First-principles data

triclinic ZnGaAlTeSe3 in P1, triclinic | r2SCAN+rVV10 | magnetic moment per atom 0.00 μB per atom
cubic Mg27Te16Se7S4 in F-43m, cubic | r2SCAN+rVV10 | magnetic moment per atom 0.00 μB per atom
rhombohedral SrSnS2 in R-3m, rhombohedral, (0001) surface plane | r²SCAN | ionisation energy 4.84 eV
calcite-type GaBO3 | DD-r2SCANH with spin-orbit coupling | lowest direct band-to-band transition energy minus band gap in DD-r2SCANH 0.00 eV
hexagonal La7Pd3 in P6_3mc, hexagonal | r²SCAN | shear modulus μ 11 GPa | modulus of elasticity 30 GPa
triclinic Ba2Ca5AgW8O32 in P1, triclinic | r2SCAN+U+rVV10 | incompressibility 81 GPa
hexagonal GeTe in P6_3mc, hexagonal | optB86b-vdW | formation energy per atom -0.09 eV per atom; vs experiment: GeTe (R3m): formation enthalpy -33.4 kJ/mol (298 K)
orthorhombic SrAl2ThO6 in Cmcm, orthorhombic | PBE0 | calculated minimum direct band gap 6.56 eV | density ρ 7.28 g/cm³ | decomposition energy ΔEd (compound minus competing phases) 54 meV atom⁻¹
Ni2As in Cmc21, (131) surface, no spin | r²SCAN | specific surface energy 1.19 J/m^2
orthorhombic ZrTa2Tl in Cmcm, orthorhombic, no spin | r²SCAN | density ρ 12.60 g/cm³ | cohesive energy of the solid 5.88 eV per atom | density of states at the Fermi level 1.02 per eV per atom
orthorhombic NbO(AsO4) in Pnma, orthorhombic | r2SCAN, harmonic | min ω_opt(Γ) (r2SCAN, < 0 if imaginary) 19 1/cm | r2SCAN maximum zone-center phonon frequency without the nonanalytic correction 1011 1/cm | lowest cell-doubling phonon frequency (r2SCAN, negative if imaginary) 33 1/cm | r2SCAN imaginary soft-mode frequency (most negative value, 0 if none) 0 1/cm | highest phonon frequency calculated with r2SCAN 1017 1/cm | average phonon frequency (r2SCAN) 413 1/cm
In2Ga7AlAs10 in P1 | the study of doping limits (r2SCAN+rVV10, against HSE06's band edges) | EF − EV at the p-type doping limit -0.86 eV